compound & system & theory & Si-Si distance (bond to the leaving group) [Å] & magnitude of the imaginary frequency [cm-1] \\
\hline
second transition state in the aqueous oxidation of the Si-Si bond of Si(OH)3-SiH3 (a cluster model of silicon) by H2O2 with NH3 & 3 further explicit waters, etchant at 1 mol/L, its parts already together, multistep oxidation; at this point: Si-O forms, Si-Si breaks, O-O breaks and H transfer & B3LYP-D4/C-PCM & 2.459 & 436 \\